Computed values

1. Bi4MoNi(101) slab (P21212, #18): r2SCAN+rVV10 γ_surf 0.59 J/m^2